First-principles data

olivine LiFeAsO4 (space group Pnma) by r2SCAN+U → electron mass (along c) 0.45 m_e, electron mass (along a) 0.48 m_e, electron mass (along b) 0.52 m_e
Mn3Si (space group I4/mmm, #139) by r2SCAN → unscreened plasma energy of free electrons 3.80 eV, least unscreened plasma energy over polarisations 3.28 eV, lowest plasmon 19.05 eV, sunlight absorbed by an opaque piece 46 %, daylight through a 10 nm film 20 %, width of hyperbolic range 0.00 eV